DFT results

| Formula | Symmetry | Case | Theory | Result |
|---|---|---|---|---|
| tetragonal Nb2MoZn | P4/mmm, no. 123 | (110)-oriented surface, 11.5-Å-thick slab | TASK | density of states N(E) averaged over approximately EF ± 0.2 eV 0.654 states/eV per atom |
| hexagonal VMo2CrN4 | P-6m2, no. 187 | - | r2SCAN | density of states N(E) averaged over approximately EF ± 0.2 eV 0.455 states/eV per atom |
| orthorhombic IrGe | Pnma, no. 62 | (110)-oriented surface, 9.0-Å-thick slab | MS0 | density of states N(E) averaged over approximately EF ± 0.2 eV 0.484 states/eV per atom |
| GdPdBi | - | thin film exposing the (110) face, thickness ≈ 12 Å, La substituted for the outermost Gd | HSE06 | density of states N(E) averaged over approximately EF ± 0.2 eV 0.072 states/eV per atom; spin polarisation in the vicinity of the Fermi level 36.44 %; largest on-site spin moment 7.055 Bohr magnetons |
| tetragonal WMoSi2 | P4mm, no. 99 | (110)-oriented surface, 13.4-Å-thick slab | r2SCAN+SOC | density of states N(E) averaged over approximately EF ± 0.2 eV 0.419 states/eV per atom |
| rhombohedral Ru2RhCoAl4 | R3m, no. 160 | (11-20)-oriented surface, 10.4-Å-thick slab | HSE06 | density of states N(E) averaged over approximately EF ± 0.2 eV 0.281 states/eV per atom |
| monoclinic Mo2SeTe3 | Pm, no. 6 | freestanding sheet, 2L | SG4 | density of states N(E) averaged over approximately EF ± 0.2 eV 0.284 states/eV per atom |
| monoclinic ZrTe3 (zirconium tritelluride) | P21/m, no. 11 | freestanding sheet, layer number N = 1 | HSE06+D3(BJ) | density of states N(E) averaged over approximately EF ± 0.2 eV 0.221 states/eV per atom |
| HoNiBi | F-43m | - | r2SCAN | density of states N(E) averaged over approximately EF ± 0.2 eV 2.603 states/eV per atom; avg. Fermi velocity vF 0.765 10⁵ m/s; spin polarisation in the vicinity of the Fermi level -86.20 %; largest on-site spin moment 3.616 Bohr magnetons |
| orthorhombic Rh2CoCu2Al5 | Amm2, no. 38 | (010)-oriented surface, 8.3-Å-thick slab | EV93 | density of states N(E) averaged over approximately EF ± 0.2 eV 0.400 states/eV per atom; spin polarisation in the vicinity of the Fermi level -0.50 %; largest on-site spin moment 0.581 Bohr magnetons |
| tetragonal ScRhCuSi2 | I-4m2, no. 119 | (100)-oriented surface, 7.7-Å-thick slab | PBEsol | density of states N(E) averaged over approximately EF ± 0.2 eV 0.594 states/eV per atom |
| trigonal Ta2WMoC4 | P3m1, no. 156 | - | SG4 | density of states N(E) averaged over approximately EF ± 0.2 eV 0.417 states/eV per atom |